Computed values

When a C atom (in C7H9; bonded to 3 H and C) of the adsorbed product of the step Ru(EtCp)2 → Ru(EtCp)* + EtCp* on (2×2)-O_hcp/Ru(0001) at θ_O = 0.25 (coverage 0.99 per nm²) is calculated with r²SCAN ΔSCF on r²SCAN+rVV10 geometries (remark: not checked against measurements; the product may have lower forms), the initial-state part of the C 1s shift (relative to C bonded to 3 H and C in gaseous Ru(EtCp)2, after adding the adsorbate-free surface's work function) is 1.83 eV.

We ran ωB97M-V//r²SCAN+rVV10 on the reaction Hf(CF3COO)3* + CF3COOH(g) → Hf(CF3COO)4* + H* (on O) at a top Hf atom (originally bonded to 5 O) on bare a-HfO2 slab (1.19 nm² cell) (remark: not checked against measurements; a state may be metastable; crowded by its periodic images; one patch of a glass that a learned potential made) and found that its reaction energy of the ligand's uptake is -1.06 eV.

When TaF5 adsorbed on the α-quartz SiO2 (0001) surface (9.7 geminal silanols nm⁻²) (coverage 0.70 per nm², intact) is calculated with r²SCAN+rVV10, the shortest bond from adsorbate Ta to surface O is 2.21 Å, the shortest hydrogen bond (O-H···F, from the surface's H to the acceptor) is 1.70 Å and the largest change in Ta-F bond length on adsorption is 0.050 Å.

When the band of the bend of H bonded to two Si (mixed with the bend of SiH bonded to two Ge; the higher in wavenumber of 2 such; one mode per cell) at the reacting site after the step Cl* + H* → HCl(g) (with both atoms from the first of two neighbouring top atoms that aren't dimerised (SiH-Cl and SiH-H); each site atom also has an outer H) on otherwise H-covered Ge(001)-2×1, with its top layer of Si (2.6 nm² cell) is calculated with r²SCAN+rVV10 (remark: the product may have lower forms), the share of the named motion in the band is 50 %.

We ran transition-state theory on CCSD(T)//PBE0-D3(BJ) with Lindemann falloff on the gas-phase reaction Ir(EtCp)(cod) → IrH(cod) + cyclo[C(CHCH3)CHCHCHCH] (cod: 1,5-cyclooctadiene) (remark: the same calculation in ωB97M-V missed its lab check on main-group rates; the saddle lies below the separated products) and found that its log10 of the rate constant in s⁻¹ (300 °C, in 100 Pa of N2) is -16.2.

When a vacant Al site in Al5Mo in R-3c, rhombohedral (the 12c Al site) is calculated with RPBE + dilute-defect thermodynamics (remark: not checked against measurements), the effective formation energy at low temperature (stoichiometric crystal) is 0.97 eV.

We ran transition-state theory with Eckart tunneling on PBE0-D3(BJ)//ωB97X-D3(BJ) on the metathesis reaction MoOF4 + SiH(CH3)3 → MoH(O)F3 + SiF(CH3)3 in the gas phase (remark: not checked against measurements; part of the path wasn't followed, so the barrier may be higher) and found that its log10 of the rate constant in cm³ molecule⁻¹ s⁻¹ (100 °C, high-pressure limit) is -23.3, its log10 of the rate constant in cm³ molecule⁻¹ s⁻¹ (200 °C, high-pressure limit) is -21.6, its log10 of the rate constant in cm³ molecule⁻¹ s⁻¹ (300 °C, high-pressure limit) is -20.4 and its log10 of the rate constant in cm³ molecule⁻¹ s⁻¹ (400 °C, high-pressure limit) is -19.5.

We ran transition-state theory with Eckart tunneling on r²SCAN-D4//ωB97X-D3(BJ) on the gas-phase oxidative addition MoI4 + HCl → MoHClI4 (remark: the same calculation in ωB97M-V missed its lab check on rates; needs a change of spin, so may be far slower; may be far slower at low pressure; a path in another spin may be far faster) and found that its log10 of the rate constant in cm³ molecule⁻¹ s⁻¹ (100 °C, singlet path, high-pressure limit) is -28.7, its log10 of the rate constant in cm³ molecule⁻¹ s⁻¹ (200 °C, singlet path, high-pressure limit) is -25.3, its log10 of the rate constant in cm³ molecule⁻¹ s⁻¹ (300 °C, singlet path, high-pressure limit) is -23.1 and its log10 of the rate constant in cm³ molecule⁻¹ s⁻¹ (400 °C, singlet path, high-pressure limit) is -21.5.